compound, space group, case, method, result
La2TiZnAs2O2, P-4m2, -0.75% uniaxial strain along [100], PET-MAD-S 1.6 (machine-learned potential), volume per atom 19.1 Å³ per atom
Ba2AlO3Br, P4/nmm, -, r2SCAN, conduction-band effective mass 0.69 m_e
LaMo2SiGeC, P4mm, -, PBEsol, volume per atom 16.3 Å³ per atom
HfNbSe2Te2, Cm, -, r2SCAN+D3(BJ), "calculated density 7.259 g/cm3; average nearest-neighbour interatomic distance 2.686 angstrom; lattice parameter along the a axis 14.45 angstrom; unit-cell edge length b 3.702 angstrom; c-axis lattice parameter 6.445 angstrom; ∠(a, c) of the conventional cell 114.8 deg"